Simulation summary

Q: What does r2SCAN+U shifted to the HSE06 gap give for CsMgCrF6 in P312?
A: The refractive index in the long-wavelength limit is 1.43, the high-frequency dielectric constant is 2.03, the RI at 589 nm is 1.43, the long-wavelength Δn is 0.008, the 589 nm birefringence is 0.008 and the constringence is 79.